Q: What does DFT (r2SCAN) give for YHfZr7Al3 (P21/m, No. 11)?
A: The bulk modulus K is 95 GPa.

Task: estimate the DFT (r2SCAN) result for Hf2ReAl (P4/mmm).
Answer: shear modulus of elasticity 96 GPa and modulus of elasticity in tension 240 GPa

Task: estimate the DFT (r2SCAN) result for NbSi2/CdS(0001).
Answer: interfacial energy γ 1.52 J m-2

Task: estimate the DFT (r2SCAN) result for Fe4Co3B2 (P4/mmm, No. 123).
Answer: ΔHf -0.12 eV atom⁻¹

Q: What does DFT (r2SCAN) give for Ta3WC3 (R3m, No. 160)?
A: The bulk modulus K is 314 GPa.

Q: What does r²SCAN+rVV10 give for Cmc21 MoP2(111) on F-43m ZnSe(110) (remark: this method failed a lab check: work of separation)?
A: The work of interfacial separation is 0.911 J m-2.

Task: estimate the r²SCAN+rVV10 result for hexagonal NbN(10-10) on top of Pd(100).
Answer: work of interfacial separation 2.72 J m-2, shortest film–substrate distance 2.03 Å and contact potential difference Φ(NbN) − Φ(Pd) 0.356 eV

Q: What does HSE06 + SOC give for the junction between InGaAs (62.5% In) and InAlAs (6.25% In) grown on InP(001)?
A: The CBO (In0.0625Al0.9375As − In0.625Ga0.375As) is 0.745 eV, the VBO (In0.625Ga0.375As − In0.0625Al0.9375As) is 0.379 eV, the calculated Eg(In0.625Ga0.375As) is 0.536 eV and the calculated Eg(In0.0625Al0.9375As) is 1.66 eV.

Q: What does r²SCAN+rVV10 with HSE06 band edges give for MgSb2O6(001) covered by CaF2(111)?
A: The VBO (CaF2 − MgSb2O6) is -2.13 eV and the CBO (CaF2 − MgSb2O6) is 4.09 eV.

Q: What does an estimate of the branch point (r²SCAN) give for BiMgZnInO6 (R3)?
A: The charge neutrality level above the VBM is 2.83 eV.

Task: estimate the HSE06 with r²SCAN's spin-orbit shift result for SnS2 on MgAl2S4.
Answer: calculated Eg(MgAl2S4) 3.02 eV and calculated Eg(SnS2) 2.46 eV

Q: What does r²SCAN+rVV10 give for monoclinic MoTe2(001) on top of hexagonal CdS(10-10)?
A: The shortest film–substrate distance is 3.43 Å and the dipole-induced potential shift at the interface is -0.492 eV.

Q: What does r²SCAN+rVV10 give for SrSn(111) on top of NbRh3(110)?
A: The work of interfacial separation is 2.81 J m-2, the shortest film–substrate distance is 2.57 Å and the contact potential difference Φ(SrSn) − Φ(NbRh3) is -0.877 eV.

Task: estimate the r²SCAN+rVV10 result for CdCl2(0001) on top of WSe2(0001).
Answer: work of interfacial separation 0.230 J m-2, shortest film–substrate distance 3.57 Å and dipole-induced potential shift at the interface -0.0259 eV

Q: What does r²SCAN+rVV10 give for Fm-3m YP(100) on Ia-3 In2O3(110) (remark: this method failed a lab check: work of separation)?
A: The work of interfacial separation is 1.38 J m-2.

Q: What does DFT (PBEsol) give for Cu2GaAlS4 (I-42m, No. 121)?
A: The density is 4.03 g cm⁻³ and the E_compound − E_competing phases is 11 meV/atom.